Task: estimate the HSE06 result for the Tl4SSe (010) surface (C2/m, #12) (d_slab = 8.7 Å).
Answer: conduction band minimum below the vacuum level 3.21 eV

In the lab, undoped LuVO4 (I41/amd) shows a band gap of 3.8 eV (single crystal).
Q: What does DD-RSH-CAM give for a La-on-Lu substitution (La_Lu) in zircon lutetium orthovanadate (1-in-6 replacement)?
A: The theoretical width of the largest electronic gap close to EF is 6.022 eV and the theoretical E_LUMO − E_HOMO is 6.022 eV.